Simulation summary

1. BaCo4Sn6 (space group I-42m, no. 121): r2SCAN magnitude of the Co quadrupole coupling constant 17.7 MHz, highest NQR transition frequency for Co 3.71 MHz
2. TiNb2Pt (space group P4_2/mmc, no. 131): r2SCAN theoretical band gap E_g 0.00 eV
3. C15H19BBr2Fe (space group P-1, no. 2), Fe-57 Moessbauer spectrometry: r²SCAN+rVV10 isomer shift (IS) at the Fe site relative to α-Fe 0.40 mm/s, quadrupolar splitting for Fe 1.75 mm/s, principal EFG component V_zz at the Fe site 10.1 ×10²¹ V/m², η_Q(Fe) 0.50
4. BiRh2Te2 (space group P6_3/mmc, no. 194): r²SCAN+rVV10 real part of the dielectric function at 633 nm -4.8, ε″(633 nm) 20
5. Cs2KIF8 (space group I-4m2, no. 119): HSE06 theoretical smallest direct gap 5.57 eV, theoretical band gap in the presence of spin-orbit coupling 4.94 eV, theoretical minimum vertical band gap in the presence of SOC 4.94 eV
6. Na2CrO4·4H2O (space group P2_1/c, no. 14): HSE06 theoretical band gap E_g 4.73 eV
7. K5TlF6 (space group C2/m, no. 12): r2SCAN number of electrons in occupied 3p states per K atom 6.0, occupied K 3p band centre relative to the VBM -11.17 eV, number of electrons in occupied 6s states per Tl atom 1.8, occupied Tl 6s band centre relative to the VBM -2.49 eV, number of electrons in occupied 6p states per Tl atom 0.5, occupied Tl 6p band centre relative to the VBM -2.18 eV
8. Rb2MgGaSb2 (space group Ibam, no. 72): r²SCAN+rVV10 formation enthalpy -0.54 eV atom⁻¹
9. BaAg3Sb2 (space group C2/m): r²SCAN+rVV10 mean atoms-in-molecules (AIM) charge on Ba 1.30 e, mean atoms-in-molecules (AIM) charge on Ag -0.08 e, mean atoms-in-molecules (AIM) charge on Sb -0.53 e
10. CaCoNiB2 (space group I-4m2, no. 119): r2SCAN interband part of Im ε(ω) at a photon energy of 3 eV 8.5, interband part of Im ε(ω) at a photon energy of 5 eV 5.6
11. Ca2Rh2Al3 (space group C2/m, no. 12): r2SCAN stiffness matrix element C46 3.8 GPa
12. Zr2NiSiP (space group P6_3/mmc, no. 194): r2SCAN number of electrons in occupied 3p states per P atom 3.8, band center ε_3p − E_F of occupied P states -3.63 eV